{"formula": "SrAuBi", "sg": "P6̄m2", "xc": "DFT-r2SCAN", "calculated band gap E_g [eV]": 0.00}
{"formula": "Zn7MgSe7Te", "sg": "P3m1", "xc": "revPBE0", "calculated band gap E_g [eV]": 2.23}
{"formula": "Ag₂CdGeS₃Te", "sg": "Pm", "xc": "DFT-HSE06", "calculated band gap E_g [eV]": 1.08}
{"formula": "C₃H₆NSb", "sg": "C2/c", "xc": "DD-RSH-CAM", "calculated band gap E_g [eV]": 5.84}
{"formula": "Li5Si", "sg": "P-62m", "xc": "HSE12s", "calculated band gap E_g [eV]": 0.00}
{"formula": "elemental silicon", "sg": "C2/m", "case": "+3.6% biaxial strain parallel to (010), zero out-of-plane strain", "xc": "evGW@r2SCAN", "calculated band gap E_g [eV]": 1.28, "expt.": "unstrained Si (phase not stated): band gap = 1.12 eV (near room temperature)"}
{"formula": "CsKNaAs", "sg": "P3̄m1", "xc": "r2SCAN0", "calculated band gap E_g [eV]": 1.71}
{"formula": "KCdCO₃H", "sg": "P6̄m2", "case": "at the lattice parameters of KCdCO₃F", "xc": "PBEsol+D3(BJ)", "calculated band gap E_g [eV]": 1.22}
{"formula": "La4Pd3Rh", "sg": "P-1", "case": "+2% biaxial strain in the (001) plane, other dimensions held", "xc": "DFT-HSE06", "calculated band gap E_g [eV]": 0.00}
{"formula": "La₄Bi₃Te", "sg": "P2/c", "case": "+0.5% equibiaxial strain in (100)", "xc": "DFT-HSE06", "calculated band gap E_g [eV]": 0.00}
{"formula": "Pb₂ScBiO₆", "sg": "Fm3̄m", "xc": "DFT (LDA)", "calculated band gap E_g [eV]": 1.70}
{"formula": "Zn₂LaBiO₆", "sg": "R3̄", "case": "applied [112̄0]–[11̄00] shear of +3.6%", "xc": "GW (G₀W₀@r2SCAN)", "calculated band gap E_g [eV]": 3.65}
{"formula": "carbon ditelluride", "sg": "Pa3̄", "xc": "HISS", "calculated band gap E_g [eV]": 1.87}
{"formula": "Au₃AgPb₄", "sg": "R3m", "xc": "LAK", "calculated band gap E_g [eV]": 0.00}
{"formula": "Ca₄TiN₄", "sg": "P1̄", "xc": "r2SCANh", "calculated band gap E_g [eV]": 2.49}
{"formula": "TiSn₃SSe₇", "sg": "P3m1", "case": "2 GPa", "xc": "SCAN+rVV10", "calculated band gap E_g [eV]": 0.23}
{"formula": "Li₁₂As₂BiP", "sg": "Imm2", "case": "-1.2% strain applied along the [010] axis", "xc": "PBE0-1/3", "calculated band gap E_g [eV]": 1.88}
{"formula": "Rb2AuRhF6", "sg": "Fm-3m", "xc": "AM05", "calculated band gap E_g [eV]": 0.29}
{"formula": "Pd₅Ag₂Te", "sg": "I4mm", "case": "+2.4% strain along [001], no Poisson relaxation", "xc": "DFT-r2SCAN", "calculated band gap E_g [eV]": 0.00}
{"formula": "ZnIn2SnO6", "sg": "R3", "xc": "DFT-r2SCAN", "calculated band gap E_g [eV]": 1.85}
{"formula": "Ta2NbMo6", "sg": "C2/m", "xc": "HSE12s", "calculated band gap E_g [eV]": 0.00}
{"formula": "SrPbMgH₆", "sg": "P3m1", "case": "applied [0001]–[11̄00] shear of +2.4%", "xc": "SCAN0", "calculated band gap E_g [eV]": 3.01}
{"formula": "Ag2Rh5", "sg": "I4/mmm", "xc": "PBEsol+DMFT", "calculated band gap E_g [eV]": 0.00}
{"formula": "V₂Al", "sg": "I4/mcm", "xc": "DFT-PBEsol", "calculated band gap E_g [eV]": 0.00}
{"formula": "Ta₂Co₃NiSi₆", "sg": "R3m", "xc": "DFT-PBEsol", "calculated band gap E_g [eV]": 0.00}
{"formula": "elemental sulfur", "sg": "Cmcm", "xc": "r2SCAN+D3(BJ)", "calculated band gap E_g [eV]": 1.30, "expt.": "S (Fddd): band gap = 2.6 eV (300 K)"}
{"formula": "Tl2In2SbTe3", "sg": "Imm2", "xc": "DFT-HSE06", "calculated band gap E_g [eV]": 0.00}
{"formula": "CdMn₃Se₂Te₂", "sg": "R3m", "xc": "DFT-r2SCAN", "remark": "not the ground state", "calculated band gap E_g [eV]": 0.36}
{"formula": "MgZnSn₂P₄O₁₆", "sg": "C2/m", "case": "-1.5% equibiaxial strain in (001)", "xc": "OFR2", "calculated band gap E_g [eV]": 3.05}
{"formula": "C₂₂H₄F₈O₂", "sg": "P1̄", "case": "2 GPa", "xc": "HISS", "calculated band gap E_g [eV]": 2.56}
{"formula": "Zr₃NbFe₂", "sg": "P4/mmm", "xc": "DFT-HSE06", "calculated band gap E_g [eV]": 0.00}
{"formula": "niobium gallium carbide MAX phase", "sg": "P6₃/mmc", "case": "-0.5% strain applied along the [0001] axis", "xc": "DFT-HSE06", "calculated band gap E_g [eV]": 0.00}